- an N vacancy with added 2 H near the interface of Al2O3 on GaN(0001), 0.9 Å into the GaN from interface 2, the N face, (000-1), of GaN against Al2O3: TASK (remark: one site in one model; the same calculation in HSE06 missed its lab check) trap energy ET − EV for the +3/+1 transition, with respect to the GaN valence band 1.72 eV, trap energy ET − EV for the +1/-1 transition, with respect to the GaN valence band 2.92 eV